DFT results

compound & space group & method & result \\
\hline
PuB2C & R-3m, rhombohedral & r²SCAN & energy of formation -0.52 eV per atom \\
KTl(CN)4 & I41/a & r²SCAN & field gradient Vzz (C) -4.92 ×10²¹ V/m²; field gradient's asymmetry (C) 0.05; field gradient Vzz (N) -9.05 ×10²¹ V/m²; field gradient's asymmetry (N) 0.02; quadrupole coupling size (N) 4.47 MHz; highest NQR line (N) 3.38 MHz \\